Crystal  Symmetry  Method  Result
Mg2ScMoO6  P1, no. 1  r2SCAN+U  ⟨V_Bader⟩(Mg) 4.7 Å³; ⟨V_Bader⟩(Sc) 8.4 Å³; ⟨V_Bader⟩(Mo) 9.4 Å³; ⟨V_Bader⟩(O) 13.6 Å³
BaGeTe2  C2/c, no. 15  r2SCAN+rVV10  E_hull 141 meV per atom; atomization energy per atom 3.81 eV per atom; mass density 5.08 g cm⁻³; formation energy with SOC -0.976 eV per atom